First-principles data

DFT (PBEsol) run on Ti₂FeIr₂PdZnGa (I2₁2₁2₁), uniaxial [100] strain of -2.4% finished: electronic DOS in a window of about ±0.4 eV centered on the Fermi energy = 0.378 states/eV per atom, electron spin polarization in an energy window around EF = -1.62 %, maximum site-projected spin moment = 0.535 μ_B, strain energy = 5.731 meV per atom, uniaxial stress σ (positive in tension) = -5.665 GPa
DFT (r2SCAN) run on HfCuIr₂Co₂Al₂ (P-4m2) finished: electronic DOS in a window of about ±0.2 eV centered on the Fermi energy = 0.335 states/eV per atom
DFT (PBEsol) run on Hf₄MnCu (P4/mmm), uniaxial [100] strain of +0.5% finished: electronic DOS in a window of about ±0.2 eV centered on the Fermi energy = 1.282 states/eV per atom, electron spin polarization in an energy window around EF = -19.75 %, maximum site-projected spin moment = 0.357 μ_B, strain energy = 0.201 meV per atom, uniaxial stress σ (positive in tension) = 0.793 GPa
PBEsol+SOC run on InAl₅SbAs₅ (P3m1), at 1 gigapascals finished: calculated direct band gap = 0.339 eV